formula & symmetry & case & expt. & theory & remark & result \\
\hline
CuAuSi & F$\bar{4}$3m, #216 & - & - & SevenNet-0 (machine-learned potential) & without LO-TO splitting & highest Γ-point phonon frequency 235 cm-1 \\
cadmium stannate (Cd$_2$SnO$_4$) & Pbam, #55 & (010) surface plane, 9.9 Å film & - & DFT (PBEsol) & - & calculated min. direct gap 0.718 eV \\
Sn$_4$PbHgTeSSe$_4$ & Cmmm, #65 & - & - & PET-MAD-S 1.6 (machine-learned potential) & - & V/N 27.6 A^3/atom \\
NiFe$_3$Mn(11$\bar{2}$0) surface & R3m, #160 & 6.1 Å film & - & HSE12s & doubtful: the run may have ended in a false, metastable or unconverged electronic or spin state & net magnetic moment μ 2.71 μB per atom \\
Sc5Te3 & P63/mcm & - & - & r2SCAN+rVV10 & - & E$_{form}$ -0.97 eV/atom \\
PuRh3 & Pm-3m & (111) surface, 6.8 Å film & - & HSE06 hybrid DFT & doubtful: it includes the strain energy of another functional's geometry & surface energy per unit area 1.34 J m⁻² \\
Sr2PdNiAs4 & Pm & - & - & DFT (PBEsol) & - & DOS within ~0.4 eV of E$_F$ 0.404 states/eV per atom \\
Zn$_4$HgS$_3$Se$_2$ & Imm2, #44 & - & - & r2SCAN meta-GGA & - & E$_{form}$ -0.77 eV/atom \\
Ge$_2$C(100) surface & I$\bar{4}$m2, #119 & 7.0 Å film & - & r2SCAN meta-GGA & - & surface energy per unit area 1.34 J m⁻² \\
Ti2Pt6CuAg3 & Cm & - & - & DFT (PBEsol) & - & E$_{form}$ -0.45 eV/atom \\
ordered NiGa$_{0.8}$Al$_{0.2}$ & P4/mmm, #123 & - & - & DFT-LDA & doubtful: it includes the strain energy of another functional's geometry & E$_{form}$ -0.47 eV/atom \\
Ag4Br3I & I-42m & neutral I vacancy, 32-atom cell & - & r2SCAN meta-GGA & doubtful: the moment doesn't fit the electron count, so bands are partly filled on this k-mesh & net spin magnetic moment per cell 0.500 μ_B; highest spin moment of any atom 0.024 μ_B \\
bismuth dioxide (BiO$_2$) & Pnna, #52 & Ge$_{\mathrm{Bi}}$ (site 1 of 2), 1 in 16 & - & WC & doubtful: it includes the strain energy of another functional's geometry & substitution energy E$_{sub}$ 0.39 eV \\
Au$_4$La$_3$Sr & P4/mmm, #123 & - & - & DFT (PBEsol) & - & DOS within ~0.4 eV of E$_F$ 0.803 states/eV per atom \\
AlIn$_2$Zr$_3$(110) surface & P4/mmm, #123 & 6.5 Å film & - & DFT (PBEsol) & - & surface energy per unit area 1.52 J m⁻² \\
2H-niobium diselenide & - & Hf$_{\mathrm{Nb}}$, 1 in 8 & - & rVV10 & doubtful: the cells may differ in a second way, such as a distortion that only some of them made, so their differences needn't come from the stated change & DOS within ~0.4 eV of E$_F$ 0.691 states/eV per atom \\
La2Pt4InSi3 & P-4m2 & neutral Pt vacancy (site 2 of 3), 30-atom cell, from the pure elements & - & r2SCAN meta-GGA & - & formation energy E$_f$ 1.82 eV \\
Zr3Pd3NiAs4 & Pm & neutral Pd vacancy (next to 4 As), 33-atom cell & - & HISS & - & DOS within ~0.4 eV of E$_F$ 0.139 states/eV per atom \\
Cu$_4$Pd$_5$W(110) surface & P4/mmm, #123 & 3.9 Å film & - & SG4 & - & workfunction 4.82 eV \\
HfTe$_4$(110) surface & P4/mcc, #124 & 18.4 Å film & - & r2SCAN meta-GGA & - & surface energy per unit area 0.14 J m⁻² \\
SnAuPd$_2$Sb & P3m1, #156 & - & - & r2SCAN+rVV10+SOC & - & DOS within ~0.4 eV of E$_F$ 0.379 states/eV per atom \\
RhPt2Zn4 & I4/mmm & neutral Rh vacancy, 28-atom cell, from the pure elements & - & DFT (PBEsol) & - & formation energy E$_f$ 2.00 eV \\
hafnium oxide (HfO$_2$) & C2/m, #12 & (100) surface plane, 5.2 Å film & HfO2 (phase not stated): electron affinity 2.5 eV & HSE06 hybrid DFT & - & electron affinity 2.68 eV \\
La$_8$P$_3$Se$_5$ & R$\bar{3}$m, #166 & v$_{\mathrm{Se}}$[0] (site 3 of 3), 32-atom cell & - & r2SCAN meta-GGA & - & DOS within ~0.4 eV of E$_F$ 0.492 states/eV per atom \\